PBEsol predicts that GaNiZr<sub>4</sub> (101) (P4/mcc) (4.1 Å film) has a surface energy of 1.86 J/m².

DD-r²SCANH gives a neutral Cs vacancy defect (Vac<sub>Cs</sub>) in CdSrCs<sub>2</sub>Cl<sub>6</sub> (Fm-3m) (30-atom cell) (remark: doubtful: a hybrid seldom loses a moment, so this one has probably kept a false state from its start) a theoretical widest gap near the Fermi level of 6.832 eV, a theoretical gap between filled and empty levels of 0.000 eV, a net spin moment of the cell of 0.000 μB and a largest spin moment on one atom of 0.025 μB.

MN15 gives Ta<sub>2</sub>TiMgO<sub>8</sub> (C2) a theoretical widest gap near the Fermi level of 6.421 eV and a theoretical gap between filled and empty levels of 6.421 eV.

PBEsol gives a neutral Sr vacancy (site 4 of 4) in Sr6IrRh (Amm2) (24-atom cell) a density of states within about 0.4 eV of the Fermi level of 0.587 states/eV per atom.

r²SCAN gives neutral Ti on the Ga site (Ti<sub>Ga</sub>) in GaTi<sub>3</sub> (Pm-3n) (32-atom cell) a density of states within about 0.4 eV of the Fermi level of 1.212 states/eV per atom.

LDA predicts that a (0001) slab of Al<sub>2</sub>Cu<sub>2</sub>Ni (about 10 Å thick (on the ordered crystal's own axes), with Mn for the outermost Al) has a net magnetic moment of 1.42 μB per atom.

EAM (force field) gives Ag5Pd3Al (Imm2) a bulk modulus of 130 GPa.

r²SCAN+rVV10 predicts that AgYCaS<sub>3</sub> (C2/m) has a theoretical widest gap near the Fermi level of 0.960 eV and a theoretical gap between filled and empty levels of 0.960 eV.